Computed values

With AM05, we obtain for ordered In0.5GaAl0.5O3 (No. 8) (remark: doubtful: it includes the strain energy of another functional's geometry) a formation energy referenced to the Cm phases of Ga3AlO6 and In3AlO6 of -10.91 meV atom⁻¹. Calculations on In2GaAlO6 (Cm) with AM05 (remark: doubtful: it includes the strain energy of another functional's geometry) yield a formation energy referenced to the Cm phases of Ga3AlO6 and In3AlO6 of 16.79 meV atom⁻¹.